Calculations on Sc₂GeTe in R-3m, #166 with r2SCAN+rVV10 yield a computed band gap E_g of 0.0 eV.

Calculations on TiTaCN in R3m, #160 with r2SCAN meta-GGA yield a computed band gap E_g of 0.0 eV.

With optB86b-vdW, we obtain for AgBrF in P4/mmm, #123 a computed band gap E_g of 0.0 eV.

With DD-r2SCANH with spin-orbit coupling, we obtain for ZnAlSbTe in Cc, #9 a computed band gap E_g of 2.1 eV.

Calculations on Ga₂SiO₅ in P-1, #2 with an optimally tuned hybrid with spin-orbit coupling yield a computed band gap E_g of 6.9 eV.

With HSE06 hybrid DFT, we obtain for Cs₂YIO₆ in Fm-3m, #225 a computed band gap E_g of 3.9 eV.

Calculations on LiAgI₂ in I-42d, #122 with DD-RSH-CAM with spin-orbit coupling yield a computed band gap E_g of 4.8 eV.

With HSE06 hybrid DFT, we obtain for Ca2BN2(N3) in C2/m a computed band gap E_g of 3.9 eV.